Calculated properties

wurtzite GaN in P6_3mc, Ga-site Sn paired with a H interstitial defect (Sn_Ga–H_i), net spin 0 μB at charge +2 and 1 μB at charge +1, in a metastable form at charge +2 / HSE06 hybrid DFT (remark: one charge is never the lowest (negative U); the pair isn't bound at some charges; one vibration describes it poorly; from an extrapolated curve; such values missed their lab check) / Huang–Rhys S of the final charge state +1 after a vertical transition at the geometry of charge state +2: 37
monoclinic HfO2 in P21/c, C on O's site next to a vacancy of O, on the O site with 4 Hf neighbours at a mean 2.20 Å and the O site with 3 Hf neighbours at a mean 2.08 Å, net spin 0 μB at charge +2 and 1 μB at charge +1, in a metastable form at charge +1 / HSE06 hybrid DFT (remark: it has rearranged away from the named sites; one charge is never the lowest (negative U); one vibration describes it poorly; such values missed their lab check) / Huang–Rhys S of the final charge state +2 after a vertical transition at the geometry of charge state +1: 60 / effective phonon energy ħΩ in charge state +2, along the +2/+1 configuration coordinate: 19 meV / Huang–Rhys S of the final charge state +1 after a vertical transition at the geometry of charge state +2: 37 / effective phonon energy ħΩ in charge state +1, along the +2/+1 configuration coordinate: 25 meV
α-quartz SiO2 in P3221, C on O's site next to interstitial Cu, net spin 2 μB at charge +1 and 1 μB at charge 0 / DD-r²SCAN (remark: the spin is unsure; one vibration describes it poorly; such values missed their lab check) / Huang–Rhys S of the final charge state +1 after a vertical transition at the geometry of charge state 0: 54 / effective phonon energy ħΩ in charge state +1, along the +1/0 configuration coordinate: 15 meV / Huang–Rhys S of the final charge state 0 after a vertical transition at the geometry of charge state +1: 94 / effective phonon energy ħΩ in charge state 0, along the +1/0 configuration coordinate: 12 meV / emission linewidth at 0 K for electron capture by the +1 charge state: 0.53 eV / emission FWHM at 0 K for hole capture in charge state 0: 0.49 eV
wurtzite ZnO in P6_3mc, O-site P (PO), net spin 0 μB at charge +7 and 1 μB at charge +6 / HSE06 hybrid DFT (remark: it has rearranged away from the named sites; the same atoms are lower as another defect; an unsure charge correction; one vibration describes it poorly; such values missed their lab check) / Huang–Rhys S of the final charge state +7 after a vertical transition at the geometry of charge state +6: 71 / effective phonon energy ħΩ in charge state +7, along the +7/+6 configuration coordinate: 16 meV / effective phonon energy ħΩ in charge state +6, along the +7/+6 configuration coordinate: 22 meV
4H-SiC in P6_3mc, antisite Si on the C sublattice paired with a H interstitial defect (Si_C–H_i), on the hexagonal site of C, net spin 0 μB at charge +1 and 1 μB at charge 0, in a metastable form at charge +1 / HISS (remark: one charge is never the lowest (negative U); one vibration describes it poorly; such values missed their lab check) / Huang–Rhys S of the final charge state +1 after a vertical transition at the geometry of charge state 0: 14 / effective phonon energy ħΩ in charge state +1, along the +1/0 configuration coordinate: 73 meV / effective phonon energy ħΩ in charge state 0, along the +1/0 configuration coordinate: 95 meV / emission FWHM at 0 K for hole capture in charge state 0: 0.53 eV
zircon-type ZrSiO4, O-site N (NO), net spin 0 μB at charge +1 and 1 μB at charge 0 / DD-r²SCAN (remark: one charge is never the lowest (negative U); the same atoms are lower as another defect; a lower electronic state was found; one vibration describes it poorly; such values missed their lab check) / Huang–Rhys S of the final charge state +1 after a vertical transition at the geometry of charge state 0: 28 / effective phonon energy ħΩ in charge state +1, along the +1/0 configuration coordinate: 78 meV / Huang–Rhys S of the final charge state 0 after a vertical transition at the geometry of charge state +1: 130 / effective phonon energy ħΩ in charge state 0, along the +1/0 configuration coordinate: 39 meV